{"formula": "GeSSe", "sg": "P3m1, #156", "case": "2D sheet, 2-layer stack", "xc": "HSE06", "remark": "doubtful: the step to a band edge, which was taken from another method's bands, may not hold here", "theoretical energy gap [eV]": 0.57}
{"formula": "Sr2GaTaO6", "sg": "I4/m", "case": "(100) surface, 5.5 Å film", "xc": "HSE03", "E_vac − E_CBM [eV]": 1.32}
{"formula": "manganese bismuth selenide (MnBi2Se4)", "sg": "P-1, #2", "xc": "r2SCAN", "remark": "not the ground state", "unit cell dimension a [angstrom]": 4.079, "lattice parameter b [angstrom]": 6.967, "c [angstrom]": 14.19}
{"formula": "cadmium selenide (CdSe)", "case": "film with its surfaces parallel to the (110) planes, ≈9 Å thick, Se → Te substitution at the outermost Se sites", "xc": "PBEsol", "E_vac − E_CBM [eV]": 4.00}